r2SCAN+rVV10 predicts that WTaS4 (Amm2) has an imaginary dielectric function ε_2 (interband only) at 0.5 eV of 26, an imaginary dielectric function ε_2 (interband only) at 0.75 eV of 9.3, an imaginary dielectric function ε_2 (interband only) at 1 eV of 4.3, an imaginary dielectric function ε_2 (interband only) at 1.25 eV of 1.1, an imaginary dielectric function ε_2 (interband only) at 1.5 eV of 0.51 and an imaginary dielectric function ε_2 (interband only) at 2 eV of 0.51. r2SCAN predicts that AgPd12Hf3 (P4/mmm) has an imaginary dielectric function ε_2 (interband only) at 0.5 eV of 26, an imaginary dielectric function ε_2 (interband only) at 0.75 eV of 27, an imaginary dielectric function ε_2 (interband only) at 1 eV of 16, an imaginary dielectric function ε_2 (interband only) at 1.25 eV of 12, an imaginary dielectric function ε_2 (interband only) at 1.5 eV of 13 and an imaginary dielectric function ε_2 (interband only) at 2 eV of 30. r2SCAN+rVV10 predicts that Ca2P (Fm-3m) has an imaginary dielectric function ε_2 (interband only) at 0.5 eV of 0.03, an imaginary dielectric function ε_2 (interband only) at 0.75 eV of 0.12, an imaginary dielectric function ε_2 (interband only) at 1 eV of 0.01, an imaginary dielectric function ε_2 (interband only) at 1.25 eV of 0.24, an imaginary dielectric function ε_2 (interband only) at 1.5 eV of 1.7 and an imaginary dielectric function ε_2 (interband only) at 2 eV of 3.9. r2SCAN gives K6Au2HgO (C2/m) an imaginary dielectric function ε_2 (interband only) at 0.5 eV of 18, an imaginary dielectric function ε_2 (interband only) at 0.75 eV of 10, an imaginary dielectric function ε_2 (interband only) at 1 eV of 7.9, an imaginary dielectric function ε_2 (interband only) at 1.25 eV of 5.5, an imaginary dielectric function ε_2 (interband only) at 1.5 eV of 3.8 and an imaginary dielectric function ε_2 (interband only) at 2 eV of 4.1. r2SCAN gives GaRh2Sr (R-3m) an imaginary dielectric function ε_2 (interband only) at 0.5 eV of 68, an imaginary dielectric function ε_2 (interband only) at 0.75 eV of 58, an imaginary dielectric function ε_2 (interband only) at 1 eV of 42, an imaginary dielectric function ε_2 (interband only) at 1.25 eV of 30, an imaginary dielectric function ε_2 (interband only) at 1.5 eV of 29 and an imaginary dielectric function ε_2 (interband only) at 2 eV of 19. r2SCAN gives Zn6Cu6La (Immm) an imaginary dielectric function ε_2 (interband only) at 3 eV of 8.1 and an imaginary dielectric function ε_2 (interband only) at 5 eV of 6.7. r2SCAN gives Sc5BSe4 (I4/m) an imaginary dielectric function ε_2 (interband only) at 3 eV of 5.3 and an imaginary dielectric function ε_2 (interband only) at 5 eV of 7.3. r2SCAN predicts that Ta3GaN (Cmcm) has an imaginary dielectric function ε_2 (interband only) at 3 eV of 17 and an imaginary dielectric function ε_2 (interband only) at 5 eV of 9.0. r2SCAN predicts that InNiNb4C2 (P-6m2) has an imaginary dielectric function ε_2 (interband only) at 0.5 eV of 36, an imaginary dielectric function ε_2 (interband only) at 0.75 eV of 39, an imaginary dielectric function ε_2 (interband only) at 1 eV of 40, an imaginary dielectric function ε_2 (interband only) at 1.25 eV of 32, an imaginary dielectric function ε_2 (interband only) at 1.5 eV of 32 and an imaginary dielectric function ε_2 (interband only) at 2 eV of 23. r2SCAN predicts that AuMg4Y (P-62m) has an imaginary dielectric function ε_2 (interband only) at 0.5 eV of 85, an imaginary dielectric function ε_2 (interband only) at 0.75 eV of 74, an imaginary dielectric function ε_2 (interband only) at 1 eV of 39, an imaginary dielectric function ε_2 (interband only) at 1.25 eV of 28, an imaginary dielectric function ε_2 (interband only) at 1.5 eV of 23 and an imaginary dielectric function ε_2 (interband only) at 2 eV of 18. r2SCAN gives Rh5RuB4 (C2/m) an imaginary dielectric function ε_2 (interband only) at 0.5 eV of 93, an imaginary dielectric function ε_2 (interband only) at 0.75 eV of 45, an imaginary dielectric function ε_2 (interband only) at 1 eV of 33, an imaginary dielectric function ε_2 (interband only) at 1.25 eV of 28, an imaginary dielectric function ε_2 (interband only) at 1.5 eV of 26 and an imaginary dielectric function ε_2 (interband only) at 2 eV of 18. r2SCAN predicts that marcasite-type CoTe2 has an imaginary dielectric function ε_2 (interband only) at 3 eV of 15 and an imaginary dielectric function ε_2 (interband only) at 5 eV of 6.2. r2SCAN gives Rh4MgLa2Si3 (P-4m2) an imaginary dielectric function ε_2 (interband only) at 3 eV of 13 and an imaginary dielectric function ε_2 (interband only) at 5 eV of 7.9. r2SCAN predicts that Mg2Al3Sn (R-3m) has an imaginary dielectric function ε_2 (interband only) at 3 eV of 9.9 and an imaginary dielectric function ε_2 (interband only) at 5 eV of 2.2. r2SCAN gives Zn10Pd2La (Fmmm) an imaginary dielectric function ε_2 (interband only) at 0.5 eV of 142, an imaginary dielectric function ε_2 (interband only) at 0.75 eV of 79, an imaginary dielectric function ε_2 (interband only) at 1 eV of 43, an imaginary dielectric function ε_2 (interband only) at 1.25 eV of 28, an imaginary dielectric function ε_2 (interband only) at 1.5 eV of 21 and an imaginary dielectric function ε_2 (interband only) at 2 eV of 15. r2SCAN gives Sn3AuPd4La2 (P-4m2) an imaginary dielectric function ε_2 (interband only) at 0.5 eV of 72, an imaginary dielectric function ε_2 (interband only) at 0.75 eV of 44, an imaginary dielectric function ε_2 (interband only) at 1 eV of 26, an imaginary dielectric function ε_2 (interband only) at 1.25 eV of 19, an imaginary dielectric function ε_2 (interband only) at 1.5 eV of 13 and an imaginary dielectric function ε_2 (interband only) at 2 eV of 13. r2SCAN+rVV10 gives Bi4Pd4Ba3 (Pmmm) an imaginary dielectric function ε_2 (interband only) at 0.5 eV of 20, an imaginary dielectric function ε_2 (interband only) at 0.75 eV of 18, an imaginary dielectric function ε_2 (interband only) at 1 eV of 14, an imaginary dielectric function ε_2 (interband only) at 1.25 eV of 11, an imaginary dielectric function ε_2 (interband only) at 1.5 eV of 12 and an imaginary dielectric function ε_2 (interband only) at 2 eV of 10. r2SCAN predicts that Pt6ScSb (P4/mmm) has an imaginary dielectric function ε_2 (interband only) at 0.5 eV of 23, an imaginary dielectric function ε_2 (interband only) at 0.75 eV of 32, an imaginary dielectric function ε_2 (interband only) at 1 eV of 34, an imaginary dielectric function ε_2 (interband only) at 1.25 eV of 33, an imaginary dielectric function ε_2 (interband only) at 1.5 eV of 32 and an imaginary dielectric function ε_2 (interband only) at 2 eV of 31. r2SCAN predicts that Rh3Pt4 (Immm) has an imaginary dielectric function ε_2 (interband only) at 0.5 eV of 132, an imaginary dielectric function ε_2 (interband only) at 0.75 eV of 73, an imaginary dielectric function ε_2 (interband only) at 1 eV of 56, an imaginary dielectric function ε_2 (interband only) at 1.25 eV of 44, an imaginary dielectric function ε_2 (interband only) at 1.5 eV of 36 and an imaginary dielectric function ε_2 (interband only) at 2 eV of 25. r2SCAN predicts that Ga5NiY3 (P-62m) has an imaginary dielectric function ε_2 (interband only) at 3 eV of 17 and an imaginary dielectric function ε_2 (interband only) at 5 eV of 8.1. r2SCAN gives EuIr4B4 (P42/n) an imaginary dielectric function ε_2 (interband only) at 3 eV of 14 and an imaginary dielectric function ε_2 (interband only) at 5 eV of 9.2. r2SCAN gives GaZnAg2Cu (Imm2) an imaginary dielectric function ε_2 (interband only) at 3 eV of 11 and an imaginary dielectric function ε_2 (interband only) at 5 eV of 3.9. r2SCAN predicts that SnTiCu2 (P4/mmm) has an imaginary dielectric function ε_2 (interband only) at 3 eV of 19 and an imaginary dielectric function ε_2 (interband only) at 5 eV of 9.9. r2SCAN gives BaPdZn2Ga (Imm2) an imaginary dielectric function ε_2 (interband only) at 3 eV of 6.8 and an imaginary dielectric function ε_2 (interband only) at 5 eV of 5.1. r2SCAN gives PtThAs (P3m1) an imaginary dielectric function ε_2 (interband only) at 3 eV of 15 and an imaginary dielectric function ε_2 (interband only) at 5 eV of 11. r2SCAN gives PtFe2 (Immm) an imaginary dielectric function ε_2 (interband only) at 0.5 eV of 41, an imaginary dielectric function ε_2 (interband only) at 0.75 eV of 33, an imaginary dielectric function ε_2 (interband only) at 1 eV of 26, an imaginary dielectric function ε_2 (interband only) at 1.25 eV of 27, an imaginary dielectric function ε_2 (interband only) at 1.5 eV of 26 and an imaginary dielectric function ε_2 (interband only) at 2 eV of 23. r2SCAN+rVV10 predicts that ordered InSb0.75P0.25 (Pmm2) has an imaginary dielectric function ε_2 (interband only) at 0.5 eV of 2.1, an imaginary dielectric function ε_2 (interband only) at 0.75 eV of 2.3, an imaginary dielectric function ε_2 (interband only) at 1 eV of 2.5, an imaginary dielectric function ε_2 (interband only) at 1.25 eV of 2.6, an imaginary dielectric function ε_2 (interband only) at 1.5 eV of 3.9 and an imaginary dielectric function ε_2 (interband only) at 2 eV of 12. r2SCAN predicts that WScB4 (Immm) has an imaginary dielectric function ε_2 (interband only) at 0.5 eV of 52, an imaginary dielectric function ε_2 (interband only) at 0.75 eV of 30, an imaginary dielectric function ε_2 (interband only) at 1 eV of 21, an imaginary dielectric function ε_2 (interband only) at 1.25 eV of 17, an imaginary dielectric function ε_2 (interband only) at 1.5 eV of 15 and an imaginary dielectric function ε_2 (interband only) at 2 eV of 18. r2SCAN predicts that Y7Rh2Te2 (Imm2) has an imaginary dielectric function ε_2 (interband only) at 3 eV of 10 and an imaginary dielectric function ε_2 (interband only) at 5 eV of 7.4. r2SCAN gives Zr4N (Cmce) an imaginary dielectric function ε_2 (interband only) at 0.5 eV of 45, an imaginary dielectric function ε_2 (interband only) at 0.75 eV of 47, an imaginary dielectric function ε_2 (interband only) at 1 eV of 39, an imaginary dielectric function ε_2 (interband only) at 1.25 eV of 32, an imaginary dielectric function ε_2 (interband only) at 1.5 eV of 27 and an imaginary dielectric function ε_2 (interband only) at 2 eV of 21. r2SCAN gives Au2GaAl (R3m) an imaginary dielectric function ε_2 (interband only) at 0.5 eV of 61, an imaginary dielectric function ε_2 (interband only) at 0.75 eV of 43, an imaginary dielectric function ε_2 (interband only) at 1 eV of 57, an imaginary dielectric function ε_2 (interband only) at 1.25 eV of 47, an imaginary dielectric function ε_2 (interband only) at 1.5 eV of 34 and an imaginary dielectric function ε_2 (interband only) at 2 eV of 18. r2SCAN gives CoLaSiN (P4/nmm) an imaginary dielectric function ε_2 (interband only) at 3 eV of 11 and an imaginary dielectric function ε_2 (interband only) at 5 eV of 5.7.